tin antimonide (SnSb) (R3m) | r2SCAN+rVV10 | compression modulus 29 GPa
Na2GeN2 (C2/m) | DFT-PBEsol | compression modulus 40 GPa
SrNiPdGeSi (Pma2) | MACE-MPA-0 (machine-learned potential) | compression modulus 87 GPa
Ca<sub>4</sub>N<sub>2</sub>HBr (R-3m) | DFT (r2SCAN) | compression modulus 57 GPa